GGA-PBEsol gives the band of the rock of CH3 bonded to Si (mixed with the antisymmetric Si-C stretch of CH3 bonded to Si; motion of the slab's own bonds; the 2nd highest in wavenumber of 3 such; 6 modes per cell) at the reacting site after the step O-H* + SiMe3(NMe2) → O-SiMe3* + HNMe2 on trimethylsilylated α-cristobalite SiO$_2$(101) (2.4 OSiMe3/nm², 2.4 OH/nm²) (supercell cross-section 1.6 nm²) (remark: such values missed their lab check in r2SCAN+rVV10; one of several forms of this termination; the product may have lower forms; less sure, as it couples to atoms that were held) an intensity-weighted band center in the harmonic approximation of 753 cm-1.